Calculated properties

Within rMS-RPBEl, a v_Pt× center (site 3 of 4) in ordered PtGe0.5Si0.5 (Pmc21) (32-atom simulation cell, with respect to the elemental phases) (remark: doubtful: it includes the strain energy of another functional's geometry) is found to have a defect formation energy of 1.8 eV.
Within r²SCAN+D3(BJ)+SOC, a freestanding sheet of MgI2 (P3m1) (4 ML) is found to have an electron effective mass m* of 0.41 m_e.
the (010) CoAsS surface (Pmn21) (9.1 Å thick layer) was studied in SevenNet-l3i5 (machine-learned potential), where its surface energy σ equals 1.7 J m⁻².
ordered CdSn0.25Ge0.75As2 (C2) was studied in vdW-DF-cx (remark: doubtful: it includes the strain energy of another functional's geometry), where its mixing enthalpy with respect to I-42d CdSnAs2 and I-42d CdGeAs2 equals 3.723 meV atom⁻¹.
ordered BiAsSe2Te0.5S0.5 (P2/m) was studied in MACE-MPA-0+D3(BJ) (machine-learned potential), where its maximum phonon frequency at Γ (simulation cell) equals 246.9 cm⁻¹ and its mixing enthalpy with respect to R-3m BiAsSe2Te and R-3m BiAsSe2S equals 12.54 meV atom⁻¹.
Within PET-MAD-S 1.6 (machine-learned potential), ZrLaTe3 (C2/m) is found to have a min. optical phonon freq. at Γ (imag. as negative) of 58.01 cm⁻¹.
Within r²SCAN+rVV10, a Cr_Ti center (site 1 of 2) in D024 Pd3Ti (1 of 12 replaced) is found to have an energy of substitution of 1.9 eV.
Within r²SCAN+rVV10, the (010) surface of HfNbNiSi2 (C2/m) (7.6 Å film) is found to have a density of states within about 0.2 eV of the Fermi energy of 0.629 states/eV per atom.
A slab cut parallel to the (001) plane of PtIr (ca. 8 Å thick, outermost iridium exchanged for rhodium) was studied in r2SCAN, where its workfunction equals 5.4 eV.
Within HSE06, a Se_S× center (site 3 of 3) in Zn6S5Se (C2) (36-atom host supercell) is found to have a calculated largest eigenvalue gap in the neighborhood of the Fermi level of 3.027 eV and a calculated E_gap (HOMO-LUMO) of 3.027 eV.
LaCoIrGe2 (I-4m2) was studied in PBEsol, where its mean atomic volume equals 18 Å³/atom.
A slab cut parallel to the (10-11) plane of Ni7Nb6 (ca. 8 Å thick, outermost niobium exchanged for tantalum) was studied in r2SCAN, where its workfunction equals 4.3 eV.
Within GLLB-SC, ordered ZnTe0.75Se0.25 (R-3m) is found to have an electron effective mass m* of 0.18 m_e.
Within r2SCAN, a S_N center in InHf2N (R-3m) (1 of 7 replaced) is found to have a density of states within about 0.4 eV of the Fermi energy of 0.377 states/eV per atom.
In2BP3 (I-4m2) was studied in r2SCAN, where its mean atomic volume equals 20 Å³/atom.
A v_O× center (site 2 of 2) in Sn3O4 (Pbam) (42-atom host supercell) was studied in r2SCAN, where its mean outward relaxation of the nearest neighbours around the defect equals 0.015 Å and its largest displacement of a host atom equals 0.283 Å.
Within MACE-MPA-0 (machine-learned potential), the (11-20) surface of Hg3ZnSe2Te2 (R3m) (4.4 Å film) is found to have a surface energy σ of 0.1 J m⁻².
Within HSE06, a v_Hf× center in MoHfBa2O6 (Fm-3m) (40-atom host supercell) (remark: doubtful) is found to have a net spin magnetisation per cell of 2 Bohr magnetons and a largest on-site spin moment of 0.815 Bohr magnetons.
Within r²SCAN+rVV10, Pb substituting for In (12-fold site) in Ca3In4Ge2 (P31m) (1 in 12) is found to have a density of states within about 0.4 eV of the Fermi energy of 0.339 states/eV per atom.
Fr2TeCl6 (Fm-3m) was studied in MS2, where its mean atomic volume equals 34 Å³/atom.
the (101) scheelite WSrO4 surface (4.9 Å thick layer) was studied in HISS, where its electron affinity χ equals 1.5 eV.
The (110) surface of Co2Si (Pnma) (5.8 Å film) was studied in MACE-MPA-0 (machine-learned potential), where its surface energy σ equals 2.4 J m⁻².
Within WC, the (110) half-Heusler RhMnSb surface (4.2 Å thick layer) is found to have a magnetic moment per atom of 1.4 μ_B/atom.
Within HSE06, a Cu_i× center in CdK4Br6 (R-3c) (44-atom host supercell) is found to have a calculated largest eigenvalue gap in the neighborhood of the Fermi level of 2.682 eV, a calculated E_gap (HOMO-LUMO) of 0.814 eV, a net spin magnetisation per cell of 1 Bohr magnetons and a largest on-site spin moment of 0.311 Bohr magnetons.
A Co_Ti× center in GaCoMnTi (F-43m) (32-atom host supercell) was studied in r2SCAN (remark: doubtful), where its density of states within about 0.4 eV of the Fermi energy equals 0.646 states/eV per atom, its degree of spin polarisation around EF equals -25.16 %, its net spin magnetisation per cell equals 37.92 Bohr magnetons and its largest on-site spin moment equals 3.658 Bohr magnetons.
Within r2SCAN, the (101) CrTi2 surface (I4/mmm) (5.8 Å thick layer) is found to have a workfunction of 3.4 eV.
Within AM05, a v_Ga× center (8-fold site) in Ga9Cu2Ca3 (C2/m) (28-atom simulation cell, with respect to the elemental phases) (remark: doubtful: it includes the strain energy of another functional's geometry) is found to have a defect formation energy of 1.5 eV.
A Co_Zn center in ilmenite-type SnZnO3 (R-3) (25% Co-doped) was studied in mBJ, where its net spin magnetisation per cell equals 3 Bohr magnetons and its largest on-site spin moment equals 2.800 Bohr magnetons.
Within r2SCAN, a Ca_Ti center in LiNbO3-type TiMgO3 (R3c) (1 of 8 replaced) is found to have a calculated largest eigenvalue gap in the neighborhood of the Fermi level of 2.717 eV and a calculated E_gap (HOMO-LUMO) of 0.560 eV. Measurements on undoped TiMgO3 (R-3) find a band gap of 3.7 eV (298 K).
Within PBEsol, the (100) Cu2LuSi2 surface (I4/mmm) (5.8 Å thick layer) is found to have a workfunction of 4.4 eV.
A Ru_Rh center in Al4Co3Rh (P4/mmm) (1 of 4 replaced) was studied in r2SCAN, where its density of states within about 0.4 eV of the Fermi energy equals 0.369 states/eV per atom.
An In_Pd center (site 3 of 3) in Cu6Pd6Y (C2/m) (1 of 12 replaced) was studied in r²SCAN+SOC, where its density of states within about 0.4 eV of the Fermi energy equals 0.346 states/eV per atom.